DFT results

r2SCAN meta-GGA run on an O vacancy with added S near the interface of Al2O3 on GaN(0001), 0.8 Å into the amorphous Al2O3 from interface 1, the Ga face, (0001), of GaN against Al2O3 (remark: one site in one model; not checked against measurements) finished: binding energy (positive if bound) relative to a free S atom (charge +1 before and after) = 3.06 eV, binding energy (positive if bound) relative to a free S atom (charge 0 before and after) = 4.71 eV, binding energy (positive if bound) relative to a free S atom (Fermi level at the CBM of GaN) = 4.71 eV
HISS run on an As dangling bond (backed by one As, one Ga and one In) with added S near the interface of Al2O3 on As-terminated In0.5Ga0.5As(001), 0.9 Å into the In0.5Ga0.5As from interface 1, the upper As-terminated (001) face of In0.5Ga0.5As against Al2O3 (remark: one site in one model; the carrier is trapped on other atoms nearby; the site was built around H, so may be tight; a lower structure may be missing; the passivant also bonds to other atoms; includes a wider rearrangement of the stack; not checked against measurements) finished: binding energy (positive if bound) relative to a free S atom (charge 0 before and after) = 3.30 eV